(101) surface of α-cristobalite SiO₂ with 4.9 Q³ silanols/nm², band of the bend of OH bonded to Ge (the lower in wavenumber of 2 such; one mode per cell) at the reacting site after the step Ge-O-H* + Hf(NMe2)4 → Ge-O-Hf(NMe2)3* + HNMe2 (earlier: GeCl4 binds at O-H and loses Cl as HCl, then H2O replaces the grafted group's Cl with OH, releasing HCl (three times)), simulation cell of 1.6 nm²; rev-vdW-DF2 (remark: such values missed their lab check in r2SCAN+rVV10; the product may have lower forms); wave number (harmonic) 1202 1/cm